Calculated properties

Q: What does LDA (VWN) give for a thin (001)-oriented layer of Ag4Au (about 10 Å thick ({100} on the underlying cubic axes), with Pd for the outermost Ag)?
A: The density of states within about 0.2 eV of the Fermi level is 0.577 states/eV per atom.

Q: What does PBEsol give for the (100) surface of La2AgGa2 (P4/mbm) (14.2 Å film)?
A: The density of states within about 0.2 eV of the Fermi level is 0.958 states/eV per atom.